Calculated properties

RbAuO2 in Cmcm was studied in DD-r²SCANH with spin-orbit coupling, where its computed bandgap equals 4.96 eV.